First-principles data

clean Rh(111), Xe atom (bonded to Rh of the surface) of reacted XeF2 (split into Xe (on Rh) and 2 × F (on Rh)), adsorbed at an areal density of 1.01/nm² / r2SCAN+rVV10 (remark: other products may be lower) / Xe(adsorbate)-Rh(surface) bond distance: 2.94 angstrom / z coordinate relative to the highest non-hydrogen atom of the slab without adsorbate: 3.0 angstrom